| Formula | Method | Result |
|---|---|---|
| O on Se's site beside O on Se's site in the same plane in free-standing monolayer 2H-WSe2 | rev-vdW-DF2 | stable defect charge q (EF = midgap) 0.00 e |
| Mo on S's site beside a vacancy of S across the layer in free-standing monolayer 2H-MoS2 | HSE06 | stable defect charge q (EF = midgap) 0.00 e; maximum stable defect charge q_max 1 e; most negative stable charge state -1 e |
| Mo on S's site in free-standing monolayer MoSSe (Janus 2H) | r²SCAN+rVV10 | stable defect charge q (EF = midgap) 0.00 e |
| an adatom of N on free-standing monolayer InSe | rev-vdW-DF2 | stable defect charge q (EF = midgap) 0.00 e |